First-principles data

At the r²SCAN + spin-orbit coupling level, tetragonal Ca2 Cl1 F2 I1 (P4mm) shows a spin splitting of the valence band of 0.00 meV and a spin-splitting energy ΔE (CB) of 0.00 meV. At the r²SCAN + spin-orbit coupling level, rhombohedral Br12 Mo1 Na6 (R-3) shows a spin splitting of the valence band of 0.00 meV, a valence-band spin-splitting constant of 0.00 eV Å, a conduction-band split-off energy of 0.17 eV, a spin-splitting energy ΔE (CB) of 0.00 meV and a CB spin-splitting coefficient α of 0.00 eV Å. At the r²SCAN + spin-orbit coupling level, orthorhombic Br1 I4 Tl5 (Immm) shows a spin splitting of the valence band of 0.00 meV, a valence-band spin-splitting constant of 0.00 eV Å, a spin-splitting energy ΔE (CB) of 0.00 meV and a CB spin-splitting coefficient α of 0.00 eV Å. At the r²SCAN + spin-orbit coupling level, C12H17Cl2N2O3Re (P1) shows a spin splitting of the valence band of 0.00 meV and a spin-splitting energy ΔE (CB) of 0.00 meV. According to r²SCAN + spin-orbit coupling, trigonal Cl2 H1 K3 (P-3m1) has a spin splitting of the valence band of 0.00 meV, a valence-band spin-splitting constant of 0.00 eV Å, a spin-splitting energy ΔE (CB) of 0.00 meV and a CB spin-splitting coefficient α of 0.00 eV Å. At the r²SCAN + spin-orbit coupling level, NaCuCdS2 (P3m1) shows a spin splitting of the valence band of 0.00 meV and a spin-splitting energy ΔE (CB) of 0.00 meV. According to r²SCAN + spin-orbit coupling, Tl2CaCeS4 (P2/m) has a spin splitting of the valence band of 0.00 meV, a valence-band spin-splitting constant of 0.00 eV Å, a spin-splitting energy ΔE (CB) of 0.00 meV and a CB spin-splitting coefficient α of 0.00 eV Å. According to r²SCAN + spin-orbit coupling, cubic Be1 Cd3 S4 (P-43m) has a spin splitting of the valence band of 0.00 meV, a valence-band spin-splitting constant of 0.09 eV Å and a spin-splitting energy ΔE (CB) of 0.00 meV. At the r²SCAN + spin-orbit coupling level, SrTcN3 (C2/c) shows a spin splitting of the valence band of 0.00 meV, a valence-band spin-splitting constant of 0.00 eV Å, a spin-splitting energy ΔE (CB) of 0.00 meV and a CB spin-splitting coefficient α of 0.00 eV Å. At the r²SCAN + spin-orbit coupling level, cubic Ba6 Hf1 O8 (Fm-3m) shows a spin splitting of the valence band of 0.00 meV, a valence-band spin-splitting constant of 0.00 eV Å, a spin-splitting energy ΔE (CB) of 0.00 meV and a CB spin-splitting coefficient α of 0.00 eV Å. According to r²SCAN + spin-orbit coupling, monoclinic K5 O6 Re1 (C2/m) has a spin splitting of the valence band of 0.00 meV, a valence-band spin-splitting constant of 0.00 eV Å, a spin-splitting energy ΔE (CB) of 0.00 meV and a CB spin-splitting coefficient α of 0.00 eV Å. According to r²SCAN + spin-orbit coupling, LiCdSbF6 (P312) has a spin splitting of the valence band of 2 meV, a spin-splitting energy ΔE (CB) of 11 meV and a CB spin-splitting coefficient α of 0.19 eV Å. At the r²SCAN + spin-orbit coupling level, triclinic C14H26CdN2O14S2 (P-1) shows a spin splitting of the valence band of 0.00 meV, a valence-band spin-splitting constant of 0.00 eV Å, a spin-splitting energy ΔE (CB) of 0.00 meV and a CB spin-splitting coefficient α of 0.00 eV Å. According to r²SCAN + spin-orbit coupling, rhombohedral H6 O6 Rb3 Sc1 (R-3c) has a spin splitting of the valence band of 0.00 meV, a valence-band spin-splitting constant of 0.00 eV Å, a spin-splitting energy ΔE (CB) of 0.00 meV and a CB spin-splitting coefficient α of 0.00 eV Å. At the r²SCAN + spin-orbit coupling level, orthorhombic F2 I1 O2 Rb1 (Pca21) shows a spin splitting of the valence band of 27 meV, a spin-splitting energy ΔE (CB) of 8 meV and a CB spin-splitting coefficient α of 0.14 eV Å. At the r²SCAN + spin-orbit coupling level, triclinic C16H13N3O4 (P-1) shows a spin splitting of the valence band of 0.00 meV, a valence-band spin-splitting constant of 0.00 eV Å, a spin-splitting energy ΔE (CB) of 0.00 meV and a CB spin-splitting coefficient α of 0.00 eV Å. According to r²SCAN + spin-orbit coupling, rhombohedral C1 K1 N1 O1 (R3m) has a spin splitting of the valence band of 0.00 meV and a spin-splitting energy ΔE (CB) of 0.00 meV. At the r²SCAN + spin-orbit coupling level, WMo3Te4Se4 (P3m1) shows a spin splitting of the valence band of 5 meV and a spin-splitting energy ΔE (CB) of 18 meV. According to r²SCAN + spin-orbit coupling, Ga2Te3 (I41md) has a spin splitting of the valence band of 0.00 meV, a spin-splitting energy ΔE (CB) of 0.00 meV and a CB spin-splitting coefficient α of 0.17 eV Å. At the r²SCAN + spin-orbit coupling level, monoclinic Bi2 Ca1 O9 Ta2 (C2/m) shows a spin splitting of the valence band of 0.00 meV, a valence-band spin-splitting constant of 0.00 eV Å, a spin-splitting energy ΔE (CB) of 0.00 meV and a CB spin-splitting coefficient α of 0.00 eV Å. At the r²SCAN + spin-orbit coupling level, orthorhombic N2 O3 Zr3 (Cmcm) shows a spin splitting of the valence band of 0.00 meV, a valence-band spin-splitting constant of 0.00 eV Å, a spin-splitting energy ΔE (CB) of 0.00 meV and a CB spin-splitting coefficient α of 0.00 eV Å. According to r²SCAN + spin-orbit coupling, monoclinic La1 S3 Sb1 (P21/c) has a spin splitting of the valence band of 0.00 meV, a valence-band spin-splitting constant of 0.00 eV Å, a spin-splitting energy ΔE (CB) of 0.00 meV and a CB spin-splitting coefficient α of 0.00 eV Å. According to r²SCAN + spin-orbit coupling, aragonite-type LaBO3 has a spin splitting of the valence band of 0.00 meV, a valence-band spin-splitting constant of 0.00 eV Å, a spin-splitting energy ΔE (CB) of 0.00 meV and a CB spin-splitting coefficient α of 0.00 eV Å. According to r²SCAN + spin-orbit coupling, monoclinic Cs1 I4 K1 Rb2 (P2/m) has a spin splitting of the valence band of 0.00 meV, a valence-band spin-splitting constant of 0.00 eV Å, a spin-splitting energy ΔE (CB) of 0.00 meV and a CB spin-splitting coefficient α of 0.00 eV Å. At the r²SCAN + spin-orbit coupling level, monoclinic Hf2 K3 Li1 S6 (C2/m) shows a spin splitting of the valence band of 0.00 meV, a valence-band spin-splitting constant of 0.00 eV Å, a spin-splitting energy ΔE (CB) of 0.00 meV and a CB spin-splitting coefficient α of 0.00 eV Å. At the r²SCAN + spin-orbit coupling level, monoclinic Ce1 Li2 O4 Rb2 (C2/m) shows a spin splitting of the valence band of 0.00 meV, a valence-band spin-splitting constant of 0.00 eV Å, a spin-splitting energy ΔE (CB) of 0.00 meV and a CB spin-splitting coefficient α of 0.00 eV Å. According to r²SCAN + spin-orbit coupling, elpasolite Rb2NaInF6 has a spin splitting of the valence band of 0.00 meV, a valence-band spin-splitting constant of 0.00 eV Å, a spin-splitting energy ΔE (CB) of 0.00 meV and a CB spin-splitting coefficient α of 0.00 eV Å. According to r²SCAN + spin-orbit coupling, monoclinic Sb1 Se2 (C2/m) has a spin splitting of the valence band of 0.00 meV, a valence-band spin-splitting constant of 0.00 eV Å, a spin-splitting energy ΔE (CB) of 0.00 meV and a CB spin-splitting coefficient α of 0.00 eV Å. At the r²SCAN + spin-orbit coupling level, tetragonal Cl4 Re1 S1 Te1 (I-4) shows a spin splitting of the valence band of 15 meV, a valence-band spin-splitting constant of 0.08 eV Å and a spin-splitting energy ΔE (CB) of 8 meV. According to r²SCAN + spin-orbit coupling, NaAsP2O8 (C2/m) has a spin splitting of the valence band of 0.00 meV, a valence-band spin-splitting constant of 0.00 eV Å, a spin-splitting energy ΔE (CB) of 0.00 meV and a CB spin-splitting coefficient α of 0.00 eV Å. At the r²SCAN + spin-orbit coupling level, monoclinic Ag2 Hf1 Te3 (P21/m) shows a spin splitting of the valence band of 0.00 meV, a valence-band spin-splitting constant of 0.00 eV Å, a spin-splitting energy ΔE (CB) of 0.00 meV and a CB spin-splitting coefficient α of 0.00 eV Å. At the r²SCAN + spin-orbit coupling level, monoclinic Au1 O1 S1 Sb1 (P21) shows a spin splitting of the valence band of 59 meV and a spin-splitting energy ΔE (CB) of 15 meV.